PBEsol+SOC predicts that a 2D slab of Pt1 Se2 has an ionization potential (IP) of 5.52 eV.
GGA-PBE gives MoFe2Al (I4/mmm) (-3% biaxial strain in the (001) plane) an a of 4.068 Å, a lattice parameter c of 5.930 Å, a mass density of 7.942 g cm⁻³, a mean NN distance of 2.517 Å, a d_min(Mo–first shell) of 2.517 Å and a first-shell Mo bond distance (max.) of 2.517 Å.